r2SCAN+rVV10 gives a surface Al atom (bonded to 6 Ni and 4 Al, and to C of the adsorbate; level with the adsorbate-free surface's top heavy atom) beside reacted GaMe3 (split into C2H6Ga (on Ni) and CH3 (on Al and Ni)) on clean NiAl(110) (surface coverage 1.08 nm⁻²) (remark: other products may be lower) a shortest bond length Al-Ni of 2.44 Å, a longest bond length Al-Ni of 2.52 Å, a shortest bond length Al-Al of 2.85 Å, a longest bond length Al-Al of 2.97 Å and a bond length Al-C (to the adsorbate) of 2.16 Å.